Calculations on Ni_i at the Ga-terminated core of the 30° Shockley partial in gallium(III) phosphide (space group F-43m) (Burgers vector 1/6⟨112⟩, line along ⟨110⟩, glide plane (111), core structure: glide set, with its core atoms paired along the line, one defect per 15.4 Å of line) with DFT (r2SCAN) (remark: this method missed its lab check in Si) yield a binding energy to the dislocation in charge state 0 (positive = attractive) of 0.61 eV and a binding energy to the dislocation in charge state +1 (positive = attractive) of 0.72 eV.
Calculations on S_As at the As core of the 90° Shockley partial dislocation in aluminum arsenide (space group F-43m) (Burgers vector 1/6⟨112⟩, line along ⟨110⟩, glide plane (111), core structure: glide set, with the double-period reconstruction, one defect per 16.1 Å of line) with HSE06 on r2SCAN geometries (remark: the same calculation in r2SCAN missed its lab check in Si; includes the potential of a charged line, which depends on the cell) yield an Eb to the dislocation (Eb > 0 attractive), EF at midgap, q_core = -1, q_bulk = +1 of 0.83 eV and a binding energy to the dislocation in charge state +1 (positive = attractive) of 0.07 eV.
Calculations on Zn_i at the core of the undissociated 60° dislocation in silicon (space group Fd-3m) (Burgers vector 1/2⟨110⟩, line along ⟨110⟩, glide plane (111), core structure: glide set, with a 5/7 ring and its core atoms paired along the line, one defect per 15.4 Å of line) with HSE06 on r2SCAN geometries (remark: the same calculation in r2SCAN missed its lab check) yield a dislocation binding energy for a Fermi level 0.23 eV above the valence band maximum, positive if attractive of 1.11 eV and a dislocation binding energy for a Fermi level 0.73 eV above the valence band maximum, positive if attractive of 1.72 eV.
Calculations on sulfur interstitial at the 60-degree dislocation with a 1/2⟨110⟩ Burgers vector in aluminum (space group Fm-3m) (Burgers vector 1/2⟨110⟩, line along ⟨110⟩, glide plane (111), one defect per 8.5 Å of line) with r2SCAN on PBEsol geometries (remark: this method missed its lab check) yield a defect–dislocation interaction energy, with attraction counted as positive of 2.38 eV.
With HSE06 on r2SCAN geometries, we obtain for Be interstitial at the c-screw threading dislocation of gallium(III) nitride (space group P63mc) (Burgers vector [0001], line along [0001], lowest core structure found, one defect per 10.4 Å of line) (remark: the same calculation in r2SCAN missed its lab check in Si) a dislocation binding energy for a Fermi level 1.36 eV above the valence band maximum, positive if attractive of 2.44 eV and a dislocation binding energy for a Fermi level 3.07 eV above the valence band maximum, positive if attractive of 5.60 eV.
Calculations on substitutional Sc (Pt site) at the 1/2⟨110⟩ dislocation of 60° character in platinum (space group Fm-3m) (Burgers vector 1/2⟨110⟩, line along ⟨110⟩, glide plane (111), one defect per 8.3 Å of line) with r2SCAN on PBEsol geometries (remark: this method missed its lab check in other metals) yield a defect–dislocation interaction energy, with attraction counted as positive of 0.15 eV.
With RPBE on PBEsol geometries, we obtain for Ti-site Sn at an ⟨a⟩ edge dislocation of the prismatic slip system in titanium (space group P63/mmc) (Burgers vector 1/3⟨11-20⟩, line along [0001], glide plane (1-100), one defect per 9.2 Å of line) (remark: the same calculation in r2SCAN missed its lab check in other metals) a defect–dislocation interaction energy, with attraction counted as positive of 0.36 eV.
Calculations on Li interstitial at the Ga core of the perfect 60° dislocation in gallium(III) arsenide (space group F-43m) (Burgers vector 1/2⟨110⟩, line along ⟨110⟩, glide plane (111), core structure: glide set, with a 5/7 ring and a single period, one defect per 16.0 Å of line) with DFT (r2SCAN) (remark: this method missed its lab check in Si; includes the potential of a charged line, which depends on the cell) yield a binding energy to the dislocation in charge state +1 (positive = attractive) of 0.05 eV.
Calculations on Be_i at the Sb-terminated core of the 90° Shockley partial in gallium antimonide (space group F-43m) (Burgers vector 1/6⟨112⟩, line along ⟨110⟩, glide plane (111), core structure: glide set, with the double-period reconstruction, one defect per 17.3 Å of line) with DFT (r2SCAN) (remark: this method missed its lab check in Si; the core shifts or is rebuilt, so it depends on the defects' spacing; includes the potential of a charged line, which depends on the cell) yield an Eb to the dislocation (Eb > 0 attractive), EF at midgap, q_core = -2, q_bulk = 0 of 1.31 eV.
Calculations on Y replacing Al at a screw-type threading dislocation with a c-type Burgers vector in aluminum nitride (space group P63mc) (Burgers vector [0001], line along [0001], lowest core structure found, one defect per 10.0 Å of line) with dielectric-dependent r2SCAN hybrid on r2SCAN geometries (remark: the same calculation in r2SCAN missed its lab check in Si) yield a binding energy to the dislocation in charge state 0 (positive = attractive) of 4.22 eV.
Calculations on N on Si's site at the C core of the Frank partial of vacancy type in SiC (space group P63mc) (4H polytype, Burgers vector 1/4[0001], line along ⟨11-20⟩, fault plane (0001), lowest core structure found, one defect per 12.3 Å of line) with DFT (r2SCAN) (remark: this method missed its lab check in Si; the clean core has a lower form, which was corrected for) yield a binding energy to the dislocation in charge state +1 (positive = attractive) of 3.92 eV, a binding energy to the dislocation in charge state 0 (positive = attractive) of 3.97 eV and a binding energy to the dislocation in charge state -1 (positive = attractive) of 4.13 eV.
Calculations on F_i at the Al-terminated core of the 30° Shockley partial in aluminium phosphide (space group F-43m) (Burgers vector 1/6⟨112⟩, line along ⟨110⟩, glide plane (111), core structure: glide set, with its core atoms paired along the line, one defect per 15.5 Å of line) with dielectric-dependent r2SCAN hybrid on r2SCAN geometries (remark: the same calculation in r2SCAN missed its lab check in Si; includes the potential of a charged line, which depends on the cell) yield a binding energy to the dislocation in charge state -1 (positive = attractive) of 0.21 eV.